Calculated properties

Formula	Symmetry	Theory	Result	measured
Ni2O3	R-3	r2SCAN+U	density 6.04 g/cm³; energy above competing phases 42 meV/atom	Ni2O3 (phase not stated): density 4.83 g/cm³
BLiO4Ti	I-4, tetragonal	DFT (r2SCAN)	density 2.86 g/cm³; energy above competing phases 80 meV/atom; cohesive energy 6.21 eV/atom	-
K4MgZnSn2	Pmma	DFT (r2SCAN)	density 2.68 g/cm³; energy above competing phases 6 meV/atom; cohesive energy 1.88 eV/atom	-
manganous chloride (MnCl2)	P-3m1, trigonal	DFT-PBE	density 3.11 g/cm³; energy above competing phases 31 meV/atom; cohesive energy 3.34 eV/atom	MnCl2 (C19, R-3m): density 2.977 g/cm³; MnCl2 (R-3m): cohesive energy 3.5 eV per atom (heats of formation)
As2PU3	P-3m1, trigonal	DFT (r2SCAN)	density 10.06 g/cm³; energy above competing phases 5 meV/atom; cohesive energy 5.50 eV/atom; states at Fermi level 0.43 per eV per atom	-
spinel CdDy2S4	-	DFT (r2SCAN)	density 5.30 g/cm³; energy above competing phases -1 meV/atom	density 5.28 g/cm³ (spinel, X-ray density)
CsAgCu2Se2	C2/m	DFT-PBE	density 4.46 g/cm³; energy above competing phases -5 meV/atom; cohesive energy 3.06 eV/atom	-
B2F8Pb	C2, monoclinic	DFT (r2SCAN)	density 3.91 g/cm³; cohesive energy 4.99 eV/atom	-
AuTe2Br	Cmcm	r2SCAN+D4	density 7.57 g/cm³; energy above competing phases 47 meV/atom	-
Cl2Cr2Cu2O7	C2, monoclinic	DFT (r2SCAN)	density 3.21 g/cm³; energy above competing phases 28 meV/atom; cohesive energy 4.19 eV/atom	-
BaSmCuFeO5	P4mm	r2SCAN+U	density 6.85 g/cm³; energy above competing phases -17 meV/atom	-
rubidium metazirconate (Rb2ZrO3)	Cmc21, orthorhombic	DFT (r2SCAN)	density 4.39 g/cm³; energy above competing phases -48 meV/atom; cohesive energy 5.28 eV/atom	-
TlAuBr4	P21/c	r2SCAN+rVV10	density 6.41 g/cm³; energy above competing phases -28 meV/atom; cohesive energy 2.47 eV/atom	-
NiAs-type lanthanum monoiodide	-	DFT (r2SCAN)	density 6.58 g/cm³; cohesive energy 3.85 eV/atom; states at Fermi level 0.45 per eV per atom	-
rock-salt TlBr	Fm-3m	DFT (r2SCAN)	density 6.32 g/cm³; cohesive energy 2.68 eV/atom	TlBr (Pm-3m): cohesive energy 2.4 eV per atom; TlBr (cubic, Pm-3m): density 7.5 g/cm³
Li4BaSr	F-43m	DFT (r2SCAN)	density 2.03 g/cm³; energy above competing phases 14 meV/atom; cohesive energy 1.68 eV/atom; states at Fermi level 0.68 per eV per atom	-